[PBEsol ΔSCF on r2SCAN+rVV10 geometries] monoclinic HfO2 with a fluorinated (001) face carrying bridging fluorine at an areal density of 7.6 nm⁻², C atom (bonded to 3 H and Si; one of 3 alike) of intact adsorbed SiMe3Cl, coverage 0.95 × 10¹⁴ cm⁻² (remark: not checked against measurements; one of several forms of this termination; the surface is metastable, as it has a lower form; at best metastable, as a reacted form is lower): C 1s core-level shift with respect to C bound to 3 H and Si in gaseous trimethylchlorosilane = -0.25 eV